{"compound": "NiAg2Cu5", "space_group": "Cm", "method": "EAM (force field)", "volume [Å³ per atom]": 13.4}
{"compound": "In2Ga3Sb5", "space_group": "I-4m2", "method": "PET-MAD-S 1.6 (machine-learned potential)", "volume [Å³ per atom]": 31.3}